Q: What does DFT (PBEsol) give for F6KLiZr in No. 149?
A: The bulk modulus is 26 GPa.